DFT results

Formula, Symmetry, Functional, Result
tetragonal Sc4PtIn3, P4/mmm, r2SCAN meta-GGA, average Bader charge of Sc 1.40 e; average Bader charge of Pt -1.93 e; average Bader charge of In -1.23 e
orthorhombic Ti3Al5, Pmmm, r2SCAN meta-GGA, average Bader charge of Ti 0.81 e; average Bader charge of Al -0.49 e
trigonal La2Pd3AuSn2, P3m1, r2SCAN meta-GGA, average Bader charge of La 1.61 e; average Bader charge of Pd -0.78 e; average Bader charge of Au -1.01 e; average Bader charge of Sn 0.07 e
monoclinic K2AgPuCl6, P21/c, r2SCAN+U, average Bader charge of K 0.88 e; average Bader charge of Ag 0.65 e; average Bader charge of Pu 2.04 e; average Bader charge of Cl -0.74 e
inverse spinel CuFe2O4, Imma, r2SCAN+U, average Bader charge of Cu 1.23 e; average Bader charge of Fe 1.88 e; average Bader charge of O -1.25 e
monoclinic Ba4SnP, C2/c, r2SCAN meta-GGA, average Bader charge of Ba 1.06 e; average Bader charge of Sn -2.29 e; average Bader charge of P -1.96 e
monoclinic K3Sc2NpTe6, C2/m, r2SCAN+rVV10, average Bader charge of K 0.79 e; average Bader charge of Sc 1.72 e; average Bader charge of Np 1.67 e; average Bader charge of Te -1.25 e
C14H15N3O5S2, P1, r2SCAN+rVV10, average Bader charge of C 0.06 e; average Bader charge of H 0.20 e; average Bader charge of O -1.04 e; average Bader charge of N -0.76 e; average Bader charge of S 1.82 e
Hf6FeIn2, P-62m, r2SCAN meta-GGA, average Bader charge of Hf 0.87 e; average Bader charge of Fe -2.25 e; average Bader charge of In -1.48 e
Ba6Rh2Cu, C2/m, r2SCAN+rVV10, average Bader charge of Ba 0.78 e; average Bader charge of Rh -1.75 e; average Bader charge of Cu -1.20 e
TiMnGa5, P4/mmm, r2SCAN meta-GGA, average Bader charge of Ti 1.21 e; average Bader charge of Mn 0.20 e; average Bader charge of Ga -0.28 e
C7H13Cl2Mo2NO6, P-1, r2SCAN+rVV10, average Bader charge of N -1.36 e; average Bader charge of H 0.16 e; average Bader charge of Mo 2.38 e; average Bader charge of C 0.27 e; average Bader charge of O -1.03 e; average Bader charge of Cl -0.63 e
LiTeO2Br, P21/m, r2SCAN+rVV10, average Bader charge of Li 0.91 e; average Bader charge of Te 2.30 e; average Bader charge of Br -0.65 e; average Bader charge of O -1.28 e
monoclinic WO3, P21/c, r2SCAN meta-GGA, average Bader charge of W 3.18 e; average Bader charge of O -1.06 e
rhombohedral Y8Te3Se3S, R-3m, r2SCAN+rVV10, average Bader charge of Y 1.54 e; average Bader charge of Te -1.61 e; average Bader charge of Se -1.86 e; average Bader charge of S -1.92 e
orthorhombic Mg3Pd2Cu, Cmmm, r2SCAN meta-GGA, average Bader charge of Mg 1.57 e; average Bader charge of Pd -1.75 e; average Bader charge of Cu -1.23 e